Calculated properties

[r2SCAN+rVV10] amorphous HfO2 with 6.7×10¹⁴ OH/cm², H2O adsorbed on a full inhibitor layer of hexafluoroacetylacetone (enol) (bound by Hhfac + OH* → C5HO2F6* + H2O; 2.5 per nm²), in-plane cell area 1.19 nm² (remark: one patch of a glass that a learned potential made): supercell dipole moment change due to adsorption, positive when the positive end points to the vacuum = 0.14 e Å, ΔE_ZPE of adsorption = 0.12 eV
[PBE0-D3(BJ)//ωB97X-D3(BJ)] MoO2⁻ + Cl dissociation channel of electron attachment to an isolated MoO2Cl molecule (remark: not checked against measurements): thermodynamic threshold energy at 0 K = 2.47 eV
[PBE0-D3(BJ)] gaseous Se(OMe)2: molecular dipole = 0.60 D, energy of the highest occupied molecular orbital = -6.40 eV, theoretical HOMO–LUMO gap = 5.57 eV, zero-point energy (ZPE) = 221.0 kJ/mol, standard molar entropy at 298 K = 355 J/(mol K), calculated harmonic wavenumber of the strongest IR absorption band = 1051 cm-1
[r2SCAN+rVV10] amorphous Si3N4 with 4.3 NH2 and 4.3 NH per nm², reaction [C6H5S]* + HfCl4 → Cl* + [C6H5S]HfCl3 at a full inhibitor layer of benzenethiol (bound by PhSH + NH2* → C6H5S* + NH3; 3.4 per nm²), less one molecule per cell,, 1.16 nm² cell (remark: not checked against measurements; its edge-sharing tetrahedra may be unusually reactive; one patch of a glass that a learned potential made; the slab has a lower form): adsorbed-product state energy with respect to the isolated reactants = -0.84 eV, ΔE_rxn (separated reactants → separated products) = 0.57 eV